DFT results

DFT (PBEsol) run on orthorhombic W2AlRh intermetallic (space group No. 25) finished: computed band gap = 0.00 eV
SOGGA run on tetragonal hafnium tantalum silicide HfTaSi (space group No. 129) finished: formation energy = -0.74 eV per atom
r2SCAN+D3(BJ) run on triclinic SnGe2S5Te (space group No. 1), cell parameters taken from Hf2SnS5Te finished: lowest optical phonon at the zone centre (negative if imaginary) = 75.36 cm⁻¹
r2SCAN meta-GGA run on SrRh3Sn2 (space group P6mm) finished: volume = 20.4 Å³ per atom